compound  symmetry  theory  formation energy per atom [eV per atom]
Mn₂Si  Immm, orthorhombic  DFT-r2SCAN  -0.22
PtAsTe  P2₁3, cubic  DFT-r2SCAN  -0.38
Sn₂Ni₂Sr  C2/m, monoclinic  DFT-r2SCAN  -0.41
CuPt₂Ba₆Br₃  C2/m, monoclinic  r2SCAN+rVV10  -1.26
PuYK₂O₆  Fm-3m, cubic  r2SCAN+U  -2.72
Ir₃Te₄S₂  C2/m, monoclinic  DFT-r2SCAN  -0.37
WVCeKO₆  Cm, monoclinic  r2SCAN+U  -2.71
Hf₆GeSb₂  P-62m, hexagonal  DFT-r2SCAN  -0.60